When CoMn<sub>2</sub>Ge (space group P4/mmm) (+3% (001) biaxial strain) is calculated with PBEsol+DMFT, the calculated energy gap is 0.00 eV.

We ran HSE06+D3 on carbon diselenide (CSe<sub>2</sub>) (space group Pnma) and found that its calculated energy gap is 3.22 eV.

When SnVTa<sub>2</sub>Se<sub>8</sub> (space group P3m1) (-1% axial strain in the [11-20] direction) is calculated with HSE06, the calculated energy gap is 0.00 eV.

When ScLiK<sub>2</sub>Br<sub>6</sub> (space group I4/m) (+1.5% (001) biaxial strain) is calculated with HSE06, the calculated energy gap is 4.52 eV.

We ran r²SCAN on VBBiO (space group P4/nmm) and found that its calculated energy gap is 0.00 eV.

When C<sub>6</sub>N<sub>6</sub>O<sub>3</sub> (space group P2<sub>1</sub>) (+2.25% (001) biaxial strain) is calculated with HSE06+D3(BJ), the calculated energy gap is 3.78 eV.

When CdHfO3 (space group R-3) (on the lattice of CaHfO3) is calculated with HLE17, the calculated energy gap is 3.95 eV.

We ran HSE06 on Sn<sub>3</sub>Co<sub>7</sub> (space group C2/m) and found that its calculated energy gap is 0.00 eV.

When rutile germania is calculated with WC, the calculated energy gap is 1.54 eV. When it is measured, the band gap is 4.6 eV (rutile).

When In3Bi3Se7S (space group R3m) (+2.25% biaxial strain in the (11-20) plane) is calculated with HSE06, the calculated energy gap is 0.00 eV.

When TaF<sub>3</sub>Br (space group C2/m) is calculated with evGW0@r2SCAN, the calculated energy gap is 4.76 eV.

We ran HSE06 on Al<sub>4</sub>InNAs<sub>4</sub> (space group Imm2) and found that its calculated energy gap is 1.01 eV.

When orthorhombic lanthanum tantalate (+3% axial strain in the [100] direction) is calculated with r2SCAN+rVV10, the calculated energy gap is 3.56 eV.

We ran BEEF-vdW on In<sub>3</sub>AgHf<sub>4</sub> (space group I4/mmm) and found that its calculated energy gap is 0.00 eV.

When Zn<sub>6</sub>NiIrBa<sub>2</sub> (space group R-3m) (-2% axial strain in the [1-100] direction) is calculated with PBEsol+DMFT, the calculated energy gap is 0.00 eV.

We ran HISS on Al3Ga (space group Pm-3m) and found that its calculated energy gap is 0.00 eV.

When Hf2MnIr2NiAl2 (space group P-4m2) (on the lattice of Ti2MnIr2NiAl2) is calculated with HSE06, the calculated energy gap is 0.00 eV.

We ran HSE12s on KNa2AsO4 (space group I-42m) and found that its calculated energy gap is 5.75 eV.

When AgSr<sub>2</sub>O<sub>2</sub>I (space group R-3m) (at the lattice parameters of Sr<sub>2</sub>AgO<sub>2</sub>Br) is calculated with DD-r2SCANH, the calculated energy gap is 4.53 eV.

When Al<sub>6</sub>Mn<sub>5</sub> (space group Immm) is calculated with HSE03, the calculated energy gap is 0.00 eV.

We ran HSE06 on In<sub>4</sub>AuIrCaSr (space group P1) and found that its calculated energy gap is 0.00 eV.

When TiZrSrBaO<sub>6</sub> (space group F-43m) (ε = +4.5% along [001], all other strain components zero) is calculated with PBEsol, the calculated energy gap is 2.21 eV.

We ran HSE06 on PtNi<sub>3</sub>Ti<sub>3</sub>Sb<sub>4</sub> (space group Cm) (at the lattice parameters of Ti<sub>3</sub>Ni<sub>3</sub>PtBi<sub>4</sub>) and found that its calculated energy gap is 0.69 eV.

When La2Mn2CGa2 (space group C2/m) is calculated with PBEsol, the calculated energy gap is 0.00 eV.